Simulation summary

Formula  Space group  System  Method  Remark  Result
hexagonal La2O3  P-3m1  Cu on La's site, net spin 1 μB at charge +1 and 0 μB at charge 0  DD-r2SCAN  it has rearranged away from the named sites; the same atoms are lower as another defect; the host itself traps this carrier about as well  E(+/0) - E_VBM 1.20 eV; E_CBM - E(+/0) 4.83 eV
(111)-oriented germanium in which every top surface atom carries one H atom  -  etch step (*Ge)3Ge(OH) + H2O(g) + H2O(g) → (*Ge)2Ge(OH)2 + *GeH + H2O(g) (H2O breaking the Ge-Ge back bond, with a second H2O as the proton's relay), 1.25 nm² slab model  HSE06-D3(BJ)//r2SCAN+rVV10  its k-points omit Γ, so the gap may be too wide  calculated energy gap E_g of the thin slab with its surface states prior to the reaction 1.82 eV; vacuum-aligned HOMO level of the starting slab -4.94 eV; lowest unoccupied level of the slab relative to the vacuum level before reaction -3.12 eV; calculated electronic band gap of the thin slab in the transition structure, with surface states included 1.78 eV; calculated thin-slab band gap including surface states after the reaction step and removal of any gaseous product 1.88 eV; slab HOMO energy vs. vacuum after reaction, with any gas-phase product removed -5.04 eV
ScF3(100) surface at its five-coordinated site  -  ligand transfer F* + BCl3 → Cl* + BFCl2, which hands Cl to a top Sc atom (originally bonded to 5 F; already with 2 Cl in place of as many F), A = 1.62 nm² per surface cell  ωB97M-V//r2SCAN+rVV10  not checked against measurements; other bonds change too  energy change of reaction, separated reactants to products after desorption -0.70 eV; energy of the adsorbed product state with respect to the separated reactants -2.03 eV; reaction energy of the product desorption step 1.33 eV
ferroelectric o-phase (Pca21) HfO2 (111) layer between two grounded Ru (0001) contacts  -  6 cation planes thick, hcp Ru strained to fit the film, abrupt single-domain model, polarization counted from cubic fluorite, with 1/2 O added and 1/2 H added for each outermost cation at its top interface, polarized away from the top interface  RPBE on r2SCAN+rVV10 geometries  the same calculation in HSE06 missed its lab check  Schottky barrier for electrons Φ_Bn (P away from the contact) 2.36 eV; electron barrier height for polarization directed toward the interface 2.17 eV; hole barrier height for polarization directed away from the interface 2.16 eV; Schottky barrier for holes Φ_Bp (P toward the contact) 2.36 eV
a 3-atom Cu cluster on bare NiSi(010), in the setting Pnma, whose b is the shortest axis  -  lowest form found, including any reaction with the surface  r2SCAN+rVV10  this method missed its lab check; may include a change of the surface itself; it reacts with the surface, and a lower structure may well be missing; the thin slab distorts; the surface is metastable, as it has a lower form  binding energy per atom relative to isolated adatoms (positive = bound) -0.07 eV; ΔE per atom relative to bulk metal -0.22 eV
HfO2  -  recoil event initiated on the hafnium sublattice, baddeleyite-type monoclinic phase, a < b < c, β = 99°, 7 O neighbours, 192 atoms at 0 K, PKA launched ≈3° from [001], at 31° to the closest bond vector, impact parameter 1.1 Å to the O atom 1.8 Å along the path, one run with a 39.1 eV PKA  PBEsol on r2SCAN geometries  not checked against measurements  excess potential energy ΔE_pot over the pristine lattice at the trajectory's highest-energy snapshot 26.39 eV
amorphous In-Ga-Zn oxide (In:Ga:Zn = 2:3:1)  -  O atom (bonded to 2 In and 1 Ga; 2.51 Å from the defect) at an O vacancy (charge +2; the missing O was bonded to 3 In and 1 Ga; nearest metals In at 2.4 Å, In at 2.4 Å, In at 2.5 Å, Ga at 2.6 Å and Ga at 2.6 Å)  r²SCAN  not checked against measurements; a learned potential made the glass; includes a lasting rearrangement of the glass; without the cell's charged background, about 0.2 eV higher per unit of positive charge; with the core hole its sign may differ  initial-state chemical shift of the O 1s binding energy from its mean in the defect-free film 0.41 eV; initial-state O 1s core-level binding energy shift relative to the same atom in the defect-free structure 0.56 eV
noncentrosymmetric orthorhombic Pca2₁ polymorph of ZrO2  -  (101) film, +1% biaxial strain, homogeneous switching via the tetragonal phase  LDA  not checked against measurements  ΔE_sw (switching barrier) 34.5 meV per formula unit; switched charge density along c divided by two (P_s) 53.8 μC/cm2